Simulation summary

Fr2RbSb in P63/mmc was studied in r2SCAN+D3(BJ), where its formation energy equals -0.50 eV per atom.
Within DFT-LDA, tetragonal VNi2Zn in P4/mmm, No. 123 (remark: doubtful: it includes the strain energy of another functional's geometry) is found to have a formation energy of -0.25 eV per atom.
Within DFT (PBEsol), monoclinic Ga2Si2O7 in C2/m, No. 12 is found to have a formation energy of -2.38 eV per atom.
Mg2NiAg in Fm-3m was studied in r2SCAN meta-GGA, where its formation energy equals -0.10 eV per atom.
Within DFT (PBEsol), trigonal AuCuSnBi in P3m1, No. 156 is found to have a formation energy of -0.07 eV per atom.
TiTa2Si5Ge in C2 was studied in r2SCAN meta-GGA, where its formation energy equals -0.44 eV per atom.
Within r2SCAN meta-GGA, monoclinic MnZrS3 in P21/m, No. 11 is found to have a formation energy of -1.47 eV per atom.
orthorhombic Ba5Ca in Amm2, No. 38 was studied in r2SCAN meta-GGA, where its formation energy equals 0.04 eV per atom.